{"formula": "amorphous HfO2 with 6.7×10¹⁴ OH/cm²", "case": "reaction O-[C3H7Cl2Si]* + HfCl4 → O-HfCl3* + [C3H7Cl2Si]Cl* at a full inhibitor layer of trichloro(propyl)silane (bound by Si(nPr)Cl3 + H* → SiC3H7Cl2* + HCl; 2.5 per nm²), less one molecule per cell,, A = 1.19 nm², P = 10 Pa", "xc": "transition-state theory on optB88-vdW//r2SCAN+rVV10", "remark": "not checked against measurements; an unconfirmed saddle; one patch of a glass that a learned potential made; the product can fall back, so it assumes a further step that takes 1 s; with estimated vibrations", "log10 of the net rate per site in s⁻¹ at 150 °C, for this reaction in the absence of competing ones": -14.4, "log10 of the net rate per site in s⁻¹ at 250 °C, for this reaction in the absence of competing ones": -11.6, "log10 of the net rate per site in s⁻¹ at 350 °C, for this reaction in the absence of competing ones": -10.0}